GGA-PBEsol run on Ti6C5(01-13) surface (space group P-3m1, no. 164) finished: E_vac − EF = 3.99 eV
r²SCAN run on Al4Co5Fe(10-17) surface (space group R-3m, no. 166) finished: E_vac − EF = 4.54 eV
r²SCAN run on VTiB4(10-13) surface (space group P6/mmm, no. 191) finished: E_vac − EF = 4.27 eV
r²SCAN run on Ni2Zr2P3(001) surface (space group C2/m, no. 12), spin polarisation off finished: E_vac − EF = 3.01 eV
r²SCAN run on Ga4Mg4Sm3(110) surface (space group Immm, no. 71) finished: E_vac − EF = 3.01 eV
r²SCAN run on PdTe5(10-1) surface (space group P2/m, no. 10) finished: E_vac − EF = 4.74 eV
r²SCAN run on PtNi7Si8(11-2) surface (space group P-1, no. 2), spin polarisation off finished: E_vac − EF = 5.17 eV
r²SCAN run on LiCa3Ni (space group Pnma), (102) surface, no spin finished: E_vac − EF = 2.68 eV
r²SCAN run on hexagonal ε-niobium mononitride(10-10) surface finished: E_vac − EF = 3.42 eV; vs measured: NbN (phase not stated): work function = 3.92 eV
r²SCAN run on NbMo4 (space group C2/m), (40-1) surface finished: E_vac − EF = 4.48 eV
r²SCAN run on CuCoFe2(112) surface (space group I4/mmm, no. 139) finished: E_vac − EF = 4.90 eV
r²SCAN run on Zr4HfN(21-1) surface (space group C2/c, no. 15) finished: E_vac − EF = 3.31 eV
r²SCAN run on InNi4Sc(100) surface (space group F-43m, no. 216), spin polarisation off finished: E_vac − EF = 3.60 eV
r²SCAN run on Sc4SiTe3 (space group P2/c), (121) surface finished: E_vac − EF = 3.50 eV
r²SCAN run on Nb2VCo3 (space group P63/mmc), (11-22) surface finished: E_vac − EF = 4.29 eV
r²SCAN run on Ti3Pt2Zn (space group Pmma), (001) surface finished: E_vac − EF = 4.25 eV
r²SCAN run on CoHfGe(112) surface (space group Pnma, no. 62) finished: E_vac − EF = 4.33 eV
r2SCAN+rVV10 run on ThRu2Ge2 (space group I4/mmm), (116) surface finished: E_vac − EF = 4.02 eV
r²SCAN run on Co2Ge (dicobalt germanide) (space group Pnma, no. 62), (013) surface finished: E_vac − EF = 4.67 eV
r²SCAN run on Ni3PtAl4 (space group P4/mmm), (103) surface, no spin finished: E_vac − EF = 4.64 eV
GGA-PBEsol run on Mo3Ir (space group Pm-3n), (310) surface finished: E_vac − EF = 4.51 eV
GGA-PBEsol run on Ta4N5(130) surface (space group I4/m, no. 87) finished: E_vac − EF = 3.32 eV
r2SCAN+rVV10 run on Pd5Ni4(011) surface (space group Immm, no. 71) finished: E_vac − EF = 4.77 eV
r²SCAN run on TiIrSi (space group Pnma), (111) surface finished: E_vac − EF = 4.39 eV
r²SCAN run on ZrHf3O(11-1) surface (space group P-1, no. 2) finished: E_vac − EF = 3.35 eV
GGA-PBEsol run on Al2Cu3Pd4(110) surface (space group I4/mmm, no. 139) finished: E_vac − EF = 4.90 eV
r²SCAN run on AlFeHf(100) surface (space group Cmcm, no. 63) finished: E_vac − EF = 4.28 eV
r²SCAN run on Y6CN2 (space group C2/m), (001) surface finished: E_vac − EF = 4.01 eV
r²SCAN run on ScSi2 (scandium disilicide) (space group Cmmm, no. 65), (151) surface finished: E_vac − EF = 4.22 eV
r²SCAN run on Sn6Mn6Zr(10-11) surface (space group P6/mmm, no. 191) finished: E_vac − EF = 4.39 eV
r²SCAN run on Fe8Mn(11-23) surface (space group R-3, no. 148) finished: E_vac − EF = 3.86 eV
r²SCAN run on MoTa(111) surface (space group Cmmm, no. 65) finished: E_vac − EF = 4.68 eV